crystal; space group; functional; structural energy difference relative to the P41212 form [meV/atom]
silicon dioxide; #180; r2SCAN; 2.03